Compound & Space group & System & Functional & Remark & Result \\
\hline
Ti2Fe & I4/mmm & (101) surface, 8.4 Å film & DFT (r2SCAN) & - & density of states N(E) averaged over approximately EF ± 0.2 eV 0.866 states/eV per atom \\
Sc2Sb & - & (101)-oriented film, about 7 Å thick, with Y for the outermost Sc & hybrid DFT (HSE06) & - & density of states N(E) averaged over approximately EF ± 0.2 eV 1.011 states/eV per atom \\
Zr2Co2Sn & Cmmm & (110) surface, 3.7 Å film & DFT-PBEsol & doubtful & density of states N(E) averaged over approximately EF ± 0.2 eV 1.047 states/eV per atom \\
ZrTa2NbN4 & P4mm & (110) surface, 11.0 Å film & DFT (r2SCAN) & doubtful & density of states N(E) averaged over approximately EF ± 0.2 eV 0.307 states/eV per atom \\
BaCuSi & P213 & (001) surface, 9.8 Å film & DFT (r2SCAN) & - & density of states N(E) averaged over approximately EF ± 0.2 eV 0.567 states/eV per atom \\
AgNiO2 & - & (001)-oriented film, about 7 Å thick (on the ordered crystal's own axes), with Cu for the outermost Ag & DFT (r2SCAN) & - & density of states N(E) averaged over approximately EF ± 0.2 eV 0.341 states/eV per atom; spin polarisation of the electronic states near the Fermi level 68.72 %; highest spin magnetic moment among all atomic sites 1.101 μ_B \\
NbAu4 & - & (0001)-oriented film, about 12 Å thick ({111} on the underlying cubic axes) & MGGAC & - & density of states N(E) averaged over approximately EF ± 0.2 eV 0.474 states/eV per atom \\
ZrV2SnSe8 & C2 & sheet, 1 layer & rVV10 & - & density of states N(E) averaged over approximately EF ± 0.2 eV 0.452 states/eV per atom; spin polarisation of the electronic states near the Fermi level 75.61 %; highest spin magnetic moment among all atomic sites 1.280 μ_B \\
La2Y2Ge2O & I4/mmm & - & DFT (r2SCAN) & - & density of states N(E) averaged over approximately EF ± 0.2 eV 0.961 states/eV per atom \\
FePt4 & I4/m & (110) surface, 4.3 Å film & HISS & doubtful: the cells may be in different spin or electronic states, so their differences needn't come from the stated change & density of states N(E) averaged over approximately EF ± 0.2 eV 0.297 states/eV per atom; spin polarisation of the electronic states near the Fermi level 2.56 %; highest spin magnetic moment among all atomic sites 3.596 μ_B \\
HfTi2Se6 & P-31m & - & DFT (LDA) & - & density of states N(E) averaged over approximately EF ± 0.2 eV 0.288 states/eV per atom \\
MgIrGe & P4/nmm & (100) surface, 8.2 Å film & DFT-PBEsol & - & density of states N(E) averaged over approximately EF ± 0.2 eV 0.470 states/eV per atom \\
NiAuSn4 & P4/mmm & - & DFT-PBEsol & - & density of states N(E) averaged over approximately EF ± 0.2 eV 0.434 states/eV per atom \\
MgIn6Sn2 & P-3m1 & (10-11) surface, 8.2 Å film & DFT-PBEsol & doubtful & density of states N(E) averaged over approximately EF ± 0.2 eV 0.433 states/eV per atom \\
FeAuZn & P4/nmm & - & hybrid DFT (HSE06) & - & density of states N(E) averaged over approximately EF ± 0.2 eV 0.290 states/eV per atom; spin polarisation of the electronic states near the Fermi level -25.03 %; highest spin magnetic moment among all atomic sites 3.092 μ_B \\
TaNbNi & Fmmm & (110) surface, 4.2 Å film & DFT (r2SCAN) & - & density of states N(E) averaged over approximately EF ± 0.2 eV 1.230 states/eV per atom \\
Ti5NbIr6 & Immm & (001) surface, 12.2 Å film & DFT (r2SCAN) & - & density of states N(E) averaged over approximately EF ± 0.2 eV 0.849 states/eV per atom \\
PdAuIn4 & P4/mmm & - & r²SCAN+D3(BJ)-ATM & - & density of states N(E) averaged over approximately EF ± 0.2 eV 0.324 states/eV per atom \\
Pd2Sn & Pnma & (010) surface, 4.3 Å film & BLYP & - & density of states N(E) averaged over approximately EF ± 0.2 eV 0.733 states/eV per atom \\
IrGe2 & Fm-3m & (110) surface, 12.5 Å film & r²SCAN+SOC & doubtful & density of states N(E) averaged over approximately EF ± 0.2 eV 0.376 states/eV per atom \\
Pt3Pd2Ga & C2/m & (010) surface, 12.5 Å film & hybrid DFT (HSE06) & - & density of states N(E) averaged over approximately EF ± 0.2 eV 0.718 states/eV per atom \\
FeGaGe & Fddd & (010) surface, 8.5 Å film & HSE12s & - & density of states N(E) averaged over approximately EF ± 0.2 eV 0.298 states/eV per atom; spin polarisation of the electronic states near the Fermi level -7.66 %; highest spin magnetic moment among all atomic sites 3.067 μ_B \\
CeOBiS2 & P4/nmm & (101) surface, 7.8 Å film & DFT-PBEsol & - & density of states N(E) averaged over approximately EF ± 0.2 eV 1.607 states/eV per atom; spin polarisation of the electronic states near the Fermi level 83.49 %; highest spin magnetic moment among all atomic sites 0.584 μ_B \\
IrPtGe2 & P21/m & (001) surface, 6.2 Å film & r²SCAN+SOC & - & density of states N(E) averaged over approximately EF ± 0.2 eV 0.394 states/eV per atom \\